With r2SCAN + T-matrix, we obtain for interstitial Au in 3C-SiC (F-43m) (charge +1) (remark: not checked against measurements; the defect's scattering is probably a little low; a charged defect's resonance can depend on the cell's size) a frequency of the lowest phonon-scattering resonance, sharp or broad, determined from scattering phase shifts of 2.2 THz.
With HSE06 (partly with r2SCAN force constants) + T-matrix, we obtain for the Siᵢ defect in cubic diamond (carbon) (-1 charge state with 1 unpaired e⁻) (remark: not checked against measurements; leaves out scattering by the defect's spin or reorientation; from a small supercell, whose images affect the defect strongly) a frequency of the lowest phonon-scattering resonance, sharp or broad, determined from scattering phase shifts of 7.7 THz.
With r2SCAN + T-matrix, we obtain for the Ta_Si defect in Si (silicon) (defect charge -1, spin magnetic moment 2 μB) (remark: not checked against measurements; leaves out scattering by the defect's spin or reorientation) a frequency of the lowest phonon-scattering resonance, sharp or broad, determined from scattering phase shifts of 2.1 THz.
Calculations on the Cd_Al defect in AlN (aluminum nitride) (in the q = -1 charge state) with PBEsol (partly with r2SCAN force constants) + T-matrix (remark: not checked against measurements; the defect's scattering is probably a little low; a charged defect's resonance can depend on the cell's size; from a small supercell, whose images affect the defect strongly) yield a frequency of the lowest phonon-scattering resonance, sharp or broad, determined from scattering phase shifts of 3.3 THz.
With PBEsol (partly with r2SCAN force constants) + T-matrix, we obtain for the As_O defect in MgO (magnesia) (zero net charge, N↑ − N↓ = 1) (remark: not checked against measurements; leaves out scattering by the defect's spin or reorientation; sensitive to a small gap between the defect's levels) a frequency of the lowest phonon-scattering resonance, sharp or broad, determined from scattering phase shifts of 4.2 THz.
With r2SCAN + T-matrix, we obtain for the Se_O defect in baddeleyite-type hafnia (3-fold O site, charge state 0, Se displaced off the site) (remark: not checked against measurements; the host's anharmonic force constants fit less well than usual) a frequency of the lowest phonon-scattering resonance, sharp or broad, determined from scattering phase shifts of 3.0 THz.
With r2SCAN + T-matrix, we obtain for the Ag_Zn defect in ZnInGaO₄ (indium gallium zinc oxide) (R3m) (ordered model, q = +1) (remark: not checked against measurements; the defect's scattering is probably a little low; a charged defect's resonance can depend on the cell's size; the real, disordered material conducts heat much less well) a frequency of the lowest phonon-scattering resonance, sharp or broad, determined from scattering phase shifts of 2.1 THz.
With HSE06 (partly with r2SCAN force constants) + T-matrix, we obtain for the Mn_Zn defect in ZnO (zinc(II) oxide) (defect charge +1, spin magnetic moment 4 μB) (remark: not checked against measurements; the defect's scattering is probably a little low; a charged defect's resonance can depend on the cell's size; leaves out scattering by the defect's spin or reorientation; from a small supercell, whose images affect the defect strongly) a frequency of the lowest phonon-scattering resonance, sharp or broad, determined from scattering phase shifts of 2.5 THz.
With HSE06 (partly with r2SCAN force constants) + T-matrix, we obtain for the P_Ga defect in alpha-gallium(III) oxide (R3̄c) (in the q = +2 charge state) (remark: not checked against measurements; the defect's scattering is probably a little low; a charged defect's resonance can depend on the cell's size) a frequency of the lowest phonon-scattering resonance, sharp or broad, determined from scattering phase shifts of 3.3 THz.
Calculations on interstitial Cu in cubic BAs (F-43m) (charge +1) with r2SCAN + T-matrix (remark: not checked against measurements) yield a frequency of the lowest phonon-scattering resonance, sharp or broad, determined from scattering phase shifts of 3.2 THz.
With r2SCAN + T-matrix, we obtain for the Fᵢ defect in alpha-aluminum oxide (R3̄c) (in the q = -1 charge state) (remark: not checked against measurements; the defect's scattering is probably a little low; a charged defect's resonance can depend on the cell's size) a frequency of the lowest phonon-scattering resonance, sharp or broad, determined from scattering phase shifts of 5.4 THz.
With r2SCAN + T-matrix, we obtain for the Sr_In defect in InP (indium(III) phosphide) (in the q = -1 charge state) (remark: not checked against measurements; the defect's scattering is probably a little low; a charged defect's resonance can depend on the cell's size) a frequency of the lowest phonon-scattering resonance, sharp or broad, determined from scattering phase shifts of 1.3 THz.
With PBEsol (partly with r2SCAN force constants) + T-matrix, we obtain for the Sb_In defect in InAs (indium(III) arsenide) (in the q = +2 charge state) (remark: not checked against measurements; the defect's scattering is probably a little low; a charged defect's resonance can depend on the cell's size; the host's gap nearly or wholly closes in this functional) a frequency of the lowest phonon-scattering resonance, sharp or broad, determined from scattering phase shifts of 2.2 THz.
With PBEsol (partly with r2SCAN force constants) + T-matrix, we obtain for the Alᵢ defect in bixbyite indium(III) oxide (Ia3̄) (in the q = +3 charge state) (remark: not checked against measurements; the defect's scattering is probably a little low; a charged defect's resonance can depend on the cell's size) a frequency of the lowest phonon-scattering resonance, sharp or broad, determined from scattering phase shifts of 1.8 THz.
Calculations on Pb on Si's site in beta-Si3N4 (P63/m) (neutral) with HSE06 (partly with r2SCAN force constants) + T-matrix (remark: not checked against measurements; this method makes the pure crystal's conductivity far too high) yield a frequency of the lowest phonon-scattering resonance, sharp or broad, determined from scattering phase shifts of 2.6 THz.